MoTeS on ZrS2 | r2SCAN+rVV10 | areal binding energy: 15.50 meV/Å^2 | van der Waals gap: 3.327 Å | interface dipole (ID): -0.02 eV
tetragonal MgSiAs2(110) grown on rhombohedral RbPrSe2(10-11) | r2SCAN+rVV10 with HSE06 band edges (remark: 4f levels left out) | valence band discontinuity ΔEv (positive if higher in the film): 0.86 eV | conduction band discontinuity ΔEc (positive if higher in the film): 0.10 eV
Pm-3m ZrRh3(111) on P6422 TaSi2(0001) | r2SCAN+rVV10 | work per unit area to separate the interface into two free surfaces: 5.22 J/m² | minimum interfacial distance: 2.40 Å | contact potential across the interface: 0.23 eV
tetragonal Hf5Te4(110) contact to orthorhombic Sr2Ta2O7(010) | r2SCAN+rVV10 with HSE06 band edges (remark: this method failed a lab check: a barrier's change between two metals on one substrate) | n-SBH: -0.01 eV | p-SBH: 4.36 eV
Pnma Pt2Ge3(100) on P42/nmc HfO2(101) | r2SCAN+rVV10 | minimum interfacial distance: 2.20 Å | dipole-induced potential shift at the interface: -0.06 eV
cubic Cu(110) on top of orthorhombic Ta3I7(001) | r2SCAN+rVV10 (remark: this method failed a lab check: work of separation) | work per unit area to separate the interface into two free surfaces: 0.52 J/m²
interfacial O occupying the N site at the Pd(001)/GaN(0001) contact, 1.42 x 10^14 cm^-2 | r2SCAN (remark: the cell has a built-in field; a lone dopant may differ; an idealized interface; this method failed its lab check on Si and Ge) | electron SBH: 1.21 eV | hole barrier height: 1.14 eV
In0.3125Al0.6875As0.375P0.625/AlAs heterostructure, (001) orientation, at the in-plane lattice constant of GaAs | HSE06+SOC | conduction band discontinuity ΔEc (positive if higher in the second layer): 0.000 eV | valence band discontinuity ΔEv (positive if higher in the first layer): -0.055 eV | theoretical bandgap of the first layer: 2.026 eV | theoretical bandgap of the second layer: 1.971 eV
LaRh2/ZnO(10-10) interface | r2SCAN | specific interfacial energy: -1.46 J/m²
hexagonal BN(0001) on top of rhombohedral Sr2NBr(10-14) | r2SCAN+rVV10 | work per unit area to separate the interface into two free surfaces: 0.33 J/m² | minimum interfacial distance: 3.17 Å | dipole-induced potential shift at the interface: -0.38 eV
orthorhombic BaGeO3(001) on top of tetragonal InGaAs2(001) [zincblende (100)] | r2SCAN+rVV10 | work per unit area to separate the interface into two free surfaces: 0.76 J/m² | minimum interfacial distance: 1.93 Å | dipole-induced potential shift at the interface: -1.99 eV
interface between amorphous Y0.6La0.4O1.5 and InAs | r2SCAN (remark: a learned potential made the glass; this method failed its lab check) | gate dielectric density: 5.315 g cm⁻³ | ε∞ of the gate dielectric: 3.901
film of Sb(0001) on B-type pentoxide-type Nb2O5(110) | r2SCAN+rVV10 with HSE06 band edges | n-SBH: 1.46 eV
cubic Ir(110) on top of cubic InSb(110) | r2SCAN+rVV10 (remark: this method failed a lab check: work of separation) | work per unit area to separate the interface into two free surfaces: 3.14 J/m²
Li(110) on VB(101) (CrB structure) | r2SCAN+rVV10 | reversible work per unit area to separate the interface into two free surfaces: 2.36 J/m² | work of adhesion Wad (at most 2γ_metal): 1.10 J/m² | wetting angle θ: 0 ° | interlayer distance at the interface: 1.73 Å
TiAl(101) on B-ended AlB2(10−14) (aluminium diboride structure) | r2SCAN+rVV10 (remark: this method failed its lab check) | reversible work per unit area to separate the interface into two free surfaces: 3.50 J/m² | work of adhesion Wad (at most 2γ_metal): 3.50 J/m² | wetting angle θ: 45 °